Compound	Space group	Method	Magnetic moment per atom [μB per atom]
CsInCl4	P42/nmc	optB86b-vdW	0.00